First-principles data

compound  symmetry  functional  electron density of states mass [m_e]  effective density of conduction states at 300 K [per cm³]  distance to the next conduction band of its spin [eV]  distance to the conduction bottom of the other spin [eV]  hole mass [m_e]  hole density of states mass [m_e]
MnTiV4O12  C2  r2SCAN+U  2.0  7e+19  0.09  0.44  6.0  4.8